Simulation summary

[HSE06] ferroelectric orthorhombic hafnia, strontium-strontium pair (Sr_Hf–Sr_Hf), charge-state-specific ground-state geometry (remark: not checked against measurements): relaxation volume (charge 0) = 27.5 Å³
[r²SCAN] hafnium monocarbide (HfC) (Fm-3m, No. 225), F bound to the C vacancy, F in 6-fold Hf coordination (remark: rough, from a coarse k-mesh): relaxation volume = 2.3 Å³
[HSE06] corundum (aluminum oxide), gallium-hydrogen pair (Ga_Al–H_i), charge-state-specific ground-state geometry (remark: not checked against measurements): relaxation volume (charge +1, Fermi level at the valence band top) = 5.9 Å³, relaxation volume (charge +1, Fermi level at the conduction band bottom) = 14.1 Å³, slope of the formation energy with tensile biaxial strain in the (001) plane (charge +1, Fermi level at the valence band top) = -55 meV/%, slope of the formation energy with tensile strain under uniaxial stress along [100] (charge +1, Fermi level at the valence band top, minimum over orientations) = -53 meV/%, slope of the formation energy with tensile strain under uniaxial stress along [100] (charge +1, Fermi level at the valence band top, maximum over orientations) = 5 meV/%
[HSE06] zinc-blende gallium(III) arsenide (F-43m, No. 216), iron-vacancy pair (Fe_Ga–Vac_Ga), in the lowest-energy configuration along its migration path (remark: the same calculation in r2SCAN missed its lab check): relaxation volume (charge -3, Fermi level at the valence band top) = -11.7 Å³, relaxation volume (charge -3, Fermi level at the conduction band bottom) = -67.9 Å³
[DD-r2SCAN] low quartz (silicon dioxide), carbon-hafnium pair (C_Si–Hf_Si), charge-state-specific ground-state geometry (remark: not checked against measurements): relaxation volume (charge 0) = -3.6 Å³, slope of the formation energy with tensile biaxial strain in the (001) plane (charge 0) = 9 meV/%, slope of the formation energy with tensile strain under uniaxial stress along [100] (charge 0, minimum over orientations) = -50 meV/%, slope of the formation energy with tensile strain under uniaxial stress along [100] (charge 0, maximum over orientations) = 85 meV/%
[DD-r2SCAN] rutile stannic oxide, calcium replacing tin, charge-state-specific ground-state geometry (remark: not checked against measurements): relaxation volume (charge -2, Fermi level at the valence band top) = 12.1 Å³, relaxation volume (charge -2, Fermi level at the conduction band bottom) = -5.1 Å³, slope of the formation energy with tensile biaxial strain in the (001) plane (charge -2, Fermi level at the valence band top) = -203 meV/%, slope of the formation energy with tensile strain under uniaxial stress along [100] (charge -2, Fermi level at the valence band top) = -40 meV/%
[r²SCAN] wurtzite aluminum nitride, calcium-lithium pair (Ca_Al–Li_Al), charge-state-specific ground-state geometry (remark: not checked against measurements): relaxation volume (charge 0) = 13.8 Å³, slope of the formation energy with tensile biaxial strain in the (001) plane (charge 0) = -245 meV/%, slope of the formation energy with tensile strain under uniaxial stress along [100] (charge 0, minimum over orientations) = -159 meV/%, slope of the formation energy with tensile strain under uniaxial stress along [100] (charge 0, maximum over orientations) = 34 meV/%
[r²SCAN] beta-silicon nitride, carbon-germanium pair (C_Si–Ge_Si), charge-state-specific ground-state geometry (remark: not checked against measurements): relaxation volume (charge -1, Fermi level at the valence band top) = 0.3 Å³, relaxation volume (charge -1, Fermi level at the conduction band bottom) = -2.0 Å³